DFT results

- amorphous InGaZnO4 with a low mass density of 5.53 g cm⁻³, O atom (bonded to 3 In and 1 Ga; 3.21 Å from the defect) at an O vacancy holding one H (charge -1; as H on metal; the missing O was bonded to 3 In and 1 Ga; nearest metals Ga at 1.9 Å, In at 2.6 Å, In at 2.7 Å, In at 3.1 Å and Ga at 3.2 Å): HSE06 on r2SCAN geometries (remark: such values missed their lab check; a learned potential made the glass; metals trap two of the electrons, and in HSE06 such forms are almost never as stable as charge +1; includes a lasting rearrangement of the glass; the sign means little, as η is near 1) NQCC C_Q for ¹⁷O 1.92 MHz